First-principles data

| Compound | Symmetry | Functional | Lowest optical phonon at the zone centre (negative if imaginary) [cm⁻¹] |
|---|---|---|---|
| AuSb2Si4 | C2/m, #12 | PET-OMat-S (machine-learned potential) | 63.11 |
| Co2PdPt4 | I4mm | MACE-MPA-0 (machine-learned potential) | 54.03 |
| cubic Laves phase Ir2U | - | DFT (PBEsol) | -40.18 |
| HgLiTe2Tl | I-4m2, #119 | DFT (PBEsol) | 18.53 |